{"formula": "Ba8Au2InN", "sg": "Cmmm", "xc": "DFT-r2SCAN", "electrons per atom (filled shells, Ba 5p)": 6.0, "band centre from the Fermi level (filled shells, Ba 5p) [eV]": -14.48, "electrons per atom (filled shells, Au 5d)": 9.9, "band centre from the Fermi level (filled shells, Au 5d) [eV]": -4.80, "electrons per atom (filled shells, In 5s)": 1.8, "band centre from the Fermi level (filled shells, In 5s) [eV]": -5.08}
{"formula": "In3AlN4", "sg": "Cm", "xc": "DFT-HSE06", "calculated least direct gap [eV]": 1.41, "calculated band gap with spin-orbit coupling [eV]": 1.42}
{"formula": "Na₁₀SrSi₁₂", "sg": "I4̄3m", "xc": "DFT-HSE06", "calculated least direct gap [eV]": 1.47, "calculated band gap with spin-orbit coupling [eV]": 1.36}
{"formula": "delafossite CuNbN₂", "xc": "DFT-r2SCAN", "mean electron effective mass [m_e]": 0.36}